Computed values

a-Si0.71K0.29O1.57
functional: r²SCAN+rVV10
remark: a learned potential made the glass
constant-volume specific heat (harmonic approximation, 500 K): 0.922 J/(g K)
constant-volume specific heat (harmonic approximation, 600 K): 0.974 J/(g K)

a-Se0.44Ge0.35Sb0.21
functional: r²SCAN+rVV10
remark: a learned potential made the glass
constant-volume specific heat (harmonic approximation, 500 K): 0.286 J/(g K)
constant-volume specific heat (harmonic approximation, 600 K): 0.288 J/(g K)

amorphous Sn66Zn34 oxide
functional: r²SCAN+rVV10
remark: a learned potential made the glass
mass density: 6.34 g cm⁻³

a-Se0.74Ge0.26
functional: r²SCAN+rVV10
remark: a learned potential made the glass
average Ge Born effective charge Z*: 2.33 e
average Se Born effective charge Z*: -0.82 e

a-Hf0.52Zr0.24Ta0.15Al0.09O2.03
functional: r²SCAN
remark: a learned potential made the glass
static relative permittivity: 20.393

a-Hf0.85Ba0.15Ox
functional: r²SCAN+rVV10
remark: a learned potential made the glass
constant-volume specific heat (harmonic approximation, 500 K): 0.317 J/(g K)
constant-volume specific heat (harmonic approximation, 600 K): 0.327 J/(g K)

a-HfTiSiOx (Hf:Ti:Si = 51:27:22)
functional: r²SCAN+rVV10
remark: a learned potential made the glass
average Hf Born effective charge Z*: 5.03 e
average O Born effective charge Z*: -2.31 e
average Si Born effective charge Z*: 3.67 e
average Ti Born effective charge Z*: 4.57 e

amorphous Si4O5N2, Ni on Si's site, mean over sites
functional: HSE06
remark: this method failed its lab check in oxides; a learned potential made the glass; HSE06 spreads holes too much in silica; only 2 of 6 sites gave a value
effective correlation energy U for charge state -1: 2.69 eV